When the band of the antisymmetric Si-O stretch of O bonded to two Si (one mode per cell) at the reacting site after the step O-H* + SiCl4 → O-SiCl3* + HCl on amorphous SiO2 with 4.1 OH per nm² (1.5 nm² cell) is calculated with r2SCAN+rVV10 (remark: such values missed their lab check in r2SCAN+rVV10; one small patch, and a learned potential made the glass; the product may have lower forms), the harmonic wavenumber is 1162 cm-1 and the harmonic wavenumber with D in place of H is 1162 cm-1.

When Ru on Hf's site in HfO2 in Pca21 is calculated with HSE06, the emission width at 300 K (electron capture at charge 0) is 0.67 eV.

We ran HSE06 on r2SCAN geometries on a Zn atom (bonded to 4 O; 2.39 Å from the defect) at interstitial H (charge +1; as a hydroxyl; nearest metals Zn at 2.4 Å, Zn at 2.4 Å, Zn at 2.4 Å, In at 2.5 Å and In at 2.7 Å) in amorphous oxide of In and Zn in the atomic ratio 1:3 (remark: such values missed their lab check; a learned potential made the glass; the sign means little, as η is near 1) and found that its quadrupole coupling C_Q of ⁶⁷Zn is -23.5 MHz.

We ran ωB97M-V//ωB97X-D3(BJ) on the gas-phase dissociation Sr(O2CH) → Sr + O2CH (remark: not checked against measurements) and found that its bond dissociation energy at 0 K is 4.66 eV.

We ran ωB97M-V//ωB97X-D3(BJ) on the gas-phase dissociation Te(SMe)2⁻ → Te(SMe)⁻ + SMe (remark: not checked against measurements) and found that its dissociation energy at 0 K is 1.19 eV.

When [Ru(C2H8N2)(H2O)4]³⁺ dissolved in water (octahedral, doublet, ligand bound by 2 amine N; ligand, in any protonation state: ethylenediamine) is calculated with B3LYP-D4/C-PCM with no outer waters, the O-H bond length of the most positive H is 0.974 Å, the zero-point energy is 578.3 kJ/mol and the coordination number of Ru is 6.

We ran RPBE at r2SCAN's lattice on the titanium-carbon pair (TiSi–CSi) in beta-Si3N4 in P63/m, no. 176 (charge 0, Cs symmetry, local vibrational mode: the highest of 2, in a phonon gap) (remark: its lab check passed, but had no case like this; may lie within the host's longitudinal optical band) and found that its harmonic wavenumber is 749 cm-1.

When interstitial H next to interstitial O in diamond cubic Si in Fd-3m (charge 0, spin 1/2, about Cs symmetry, nucleus: O with 2 Si at 1.62 to 1.65 Å, part of the defect, 2.99 Å from the atom with the most spin) is calculated with HSE06 (remark: this charge is never the stable one; probably depends on the cell's size), the principal ¹⁷O hyperfine value (smallest in size) is -8.75 MHz, the principal ¹⁷O hyperfine value (middle in size) is -8.94 MHz, the principal ¹⁷O hyperfine value (largest in size) is -9.16 MHz and the core-polarization part of the isotropic ¹⁷O hyperfine coupling is -0.53 MHz.

We ran r2SCAN+rVV10 with HSE06 band edges on hydrogen on the selenium site (HSe) in alpha-GeSe (remark: this method missed its lab check) and found that its transition level above valence band (+1/-1) is 0.73 eV and its transition level below conduction band (+1/-1) is 0.63 eV.

When the product complex of the gas-phase ligand exchange Cu(iPr-amd) + Al(CH3)2Cl → CuCl + Al(iPr-amd)(CH3)2 (singlet; iPr-amd: N,N'-diisopropylacetamidinate) is calculated with ωB97X-D3(BJ), the Cu-N distance (bond that the reaction breaks) is 2.73 Å, the Cu-N Mayer bond order (bond that the reaction breaks) is 0.00, the Al-Cl distance (bond that the reaction breaks) is 4.36 Å, the Al-Cl Mayer bond order (bond that the reaction breaks) is 0.00, the Cu-Cl distance (bond that the reaction forms) is 2.13 Å and the Cu-Cl Mayer bond order (bond that the reaction forms) is 0.84.

We ran PBE0-D3(BJ)//ωB97X-D3(BJ) on the gas-phase dissociative electron attachment e⁻ + GaMe2(nPr) → GaMe2⁻ + nPr (remark: not checked against measurements) and found that its thermochemical threshold energy at 0 K is 2.04 eV.

When the gas-phase abstraction reaction of SiH3CH3 with OH to give SiH2CH3 and H2O is calculated with ωB97M-V//ωB97X-D3(BJ), the reaction enthalpy at 298 K is -98.4 kJ/mol, the Gibbs energy of reaction at 100 °C and 1 bar is -105.0 kJ/mol, the Gibbs energy of reaction at 200 °C and 1 bar is -106.7 kJ/mol, the Gibbs energy of reaction at 300 °C and 1 bar is -108.4 kJ/mol and the Gibbs energy of reaction at 400 °C and 1 bar is -110.0 kJ/mol.

When a regular Si-Si bond with added H near the interface of nitrided SiO2 on Si(001) (distance from interface 1 into the Si: 1.2 Å) is calculated with HSE06 (remark: one site in one model; this method missed its lab check), the transition level above valence band of Si (+1/-1) is 0.83 eV.

When the reaction Br* + H* → HBr (ligand's removal by adsorbed hydrogen; following HBr → Br* + H*) on bare Ru(0001) (1.01 nm² cell) is calculated with rev-vdW-DF2//r2SCAN+rVV10 (remark: not checked against measurements), the activation barrier is 2.23 eV, the reverse barrier (from an intermediate) is 0.17 eV and the overall barrier (largest rise from any state to a later one, desorption included) is 2.69 eV.

We ran PBEsol + Boltzmann transport with a constant mean free path on LuCuAs2 in P4/nmm (r2SCAN structure) (remark: the same calculation in r2SCAN missed its lab check; the mean Hall coefficient's sign depends on the scattering that is assumed; so anisotropic that a polycrystal's value can lie far from the mean) and found that its ordinary weak-field Hall coefficient at 295 K (negative if electron-like) (field along a) is 1.63 ×10⁻¹⁰ m³/C, its ordinary weak-field Hall coefficient at 295 K (negative if electron-like) (field along c) is 2.23 ×10⁻¹⁰ m³/C and its ordinary weak-field Hall coefficient at 295 K (negative if electron-like) (averaged over directions) is 1.83 ×10⁻¹⁰ m³/C.

We ran r2SCAN on cubic GaAs in F-43m, no. 216 (shear plane (110), shear direction [001], remaining stresses zero) and found that its shear modulus (at small strain) is 59 GPa.